Calculated properties

[SevenNet-0 (machine-learned potential)] GeTiO4 in #9, +1% isotropic strain within the (100) plane (remark: without LO-TO splitting): maximum zone-center phonon frequency (no LO-TO splitting) = 985 1/cm